{"compound": "a-InGaZnO (In:Ga:Zn = 1:1:2)", "system": "Zn atom (bonded to 4 O; 3.05 Å from the defect) at an O vacancy (charge +2; the missing O was bonded to 1 Ga and 3 Zn; nearest metals Zn at 1.7 Å, Zn at 2.4 Å, Ga at 2.4 Å, Zn at 3.0 Å and Ga at 3.3 Å)", "method": "DFT-r2SCAN", "remark": "not checked against measurements; a learned potential made the glass; includes a lasting rearrangement of the glass; without the cell's charged background, about 0.2 eV higher per unit of positive charge; with the core hole its sign may differ", "initial-state Zn 1s core-level shift (CLS) from the mean Zn binding energy in the defect-free film [eV]": 0.04, "initial-state Zn 1s core-level shift (CLS) from the same atom's binding energy in the pristine structure [eV]": 0.10}
{"compound": "O vacancy with 2 neighboring O replaced by 2 N, near the a-La2O3/a-SiO2 interface", "system": "0.5 Å from interface 1 on the amorphous La2O3 side", "method": "DFT-r2SCAN", "remark": "one site in one model; the same calculation in HSE06 missed its lab check", "0/-1 trap level above the valence band edge of amorphous La2O3 [eV]": 2.78, "-1/-2 trap level above the valence band edge of amorphous La2O3 [eV]": 3.08}